{"compound": "tetragonal ZrAlC2", "space_group": "P4/mmm, #123", "method": "PET-OMAD-S (machine-learned potential)", "lowest q = 0 optical phonon frequency ν_opt (minus sign if imaginary) [cm^-1]": 161.0}
{"compound": "AuCl", "system": "atomically thin sheet, +1% biaxial strain in its plane", "method": "PBE+D3", "EA [eV]": 3.49}
{"compound": "CuO", "space_group": "P42/mmc", "system": "-1.5% biaxial strain in the (001) plane", "method": "PBE", "unit-cell edge length a [angstrom]": 2.908, "lattice constant c [angstrom]": 5.217, "mass per unit volume [g/cc]": 5.987, "mean nearest-neighbor separation [angstrom]": 1.953, "min. Cu–1NN distance [angstrom]": 1.953, "distance from copper to the furthest atom in its first coordination sphere [angstrom]": 1.953, "measured": "unstrained CuO (tenorite, C2/c): density 6.5 g/cm³"}
{"compound": "rhombohedral DyMn12B6", "space_group": "R-3m, #166", "method": "PBE", "formation energy [eV atom⁻¹]": -0.27}
{"compound": "trigonal W2MoS6", "space_group": "P3m1, #156", "system": "-3% biaxial strain in the (0001) plane", "method": "r2SCAN+D3(BJ)", "unit-cell edge length a [angstrom]": 3.075, "lattice constant c [angstrom]": 18.84, "mass per unit volume [g/cc]": 7.063, "mean nearest-neighbor separation [angstrom]": 2.384, "min. S–1NN distance [angstrom]": 2.380, "distance from sulfur to the furthest atom in its first coordination sphere [angstrom]": 2.386}
{"compound": "monoclinic SiGe", "space_group": "P21/m, #11", "system": "+2% biaxial strain in the (001) plane, other dimensions held", "method": "r2SCAN", "electron effective mass [m_0]": 0.16}
{"compound": "monoclinic Cs2FeGaS4", "space_group": "C2, #5", "system": "-1.5% biaxial strain in the (001) plane", "method": "LDA", "distance from sulfur to the furthest atom in its first coordination sphere [angstrom]": 2.266, "out-of-plane strain ε⊥ for the (001) orientation [%]": 0.618}
{"compound": "orthorhombic ZnInAlO4", "space_group": "Imma, #74", "method": "PBE", "directionally averaged hole effective mass (harmonic mean) [m_0]": 1.541}
{"compound": "tetragonal BaNi2GeSi", "space_group": "I4mm, #107", "method": "PBE", "mean atomic volume [Å³ per atom]": 20.3}
{"compound": "orthorhombic HfWO5", "space_group": "Pmc21, #26", "method": "revTPSS", "remark": "doubtful: it includes the strain energy of another functional's geometry", "formation energy [eV atom⁻¹]": -2.35}
{"compound": "orthorhombic TaV2CN2", "space_group": "Amm2, #38", "system": "-0.8% biaxial strain in the (001) plane", "method": "PET-OMAD-S (machine-learned potential)", "strain-induced change in total energy [meV atom⁻¹]": 2.387, "average in-plane stress (σxx + σyy)/2 (tensile > 0) [GPa]": -5.333}
{"compound": "orthorhombic Sr2HfZrO6", "space_group": "Amm2, #38", "method": "PBE", "remark": "doubtful", "directionally averaged hole effective mass (harmonic mean) [m_0]": 1.344}
{"compound": "NbWHf2O8", "space_group": "Pm", "method": "MACE-MPA-0 (machine-learned potential)", "remark": "without LO-TO splitting", "top zone-centre optical mode [cm^-1]": 695}
{"compound": "tetragonal BaPbTi2O6", "space_group": "P4/mmm, #123", "method": "PBEsol0", "theoretical smallest direct gap [eV]": 3.877}
{"compound": "Hf2SSe3", "space_group": "P3m1", "method": "PBE+D3(BJ)", "remark": "doubtful", "mean electronic dielectric constant ε∞": 12.05}
{"compound": "KInOS", "space_group": "Pmm2", "method": "r2SCAN", "theoretical band gap [eV]": 0.52}
{"compound": "CsH2PO4", "space_group": "P21", "system": "-2.4% biaxial strain in the (001) plane, other dimensions held", "method": "PBEsol", "remark": "doubtful", "lowest q = 0 optical phonon frequency ν_opt (minus sign if imaginary) [cm^-1]": 39.34}
{"compound": "In2SeS", "system": "atomically thin sheet", "method": "PBEsol", "remark": "without LO-TO splitting", "top zone-centre optical mode [cm^-1]": 276}
{"compound": "Sr2TiSnO6", "space_group": "Fm-3m", "method": "HSE06", "theoretical band gap [eV]": 4.72}
{"compound": "WMo5N6", "space_group": "C2/m", "system": "+4.5% shear strain between [100] and [010]", "method": "PBE", "mean nearest-neighbor separation [angstrom]": 2.139, "min. W–1NN distance [angstrom]": 2.132, "distance from tungsten to the furthest atom in its first coordination sphere [angstrom]": 2.211}
{"compound": "Pb2Si2S4TeSe3", "system": "atomically thin sheet", "method": "HSE06", "theoretical band gap [eV]": 1.22}
{"compound": "hexagonal WVSe4", "space_group": "P-6m2, #187", "system": "-0.75% uniaxial strain along [1-100]", "method": "vdW-DF-cx", "theoretical band gap [eV]": 0.00}
{"compound": "HfSTe", "system": "atomically thin sheet, +3.6% biaxial strain in its plane", "method": "PBEsol", "strain-induced change in total energy [meV atom⁻¹]": 21.60, "mean normal membrane stress (tension positive) [N/m]": 2.334}
{"compound": "cubic FeCuIr4Se8", "space_group": "F-43m, #216", "system": "+1% uniaxial strain along [001], other dimensions held", "method": "PBE", "remark": "not the ground state", "net magnetization [μB per atom]": 0.29}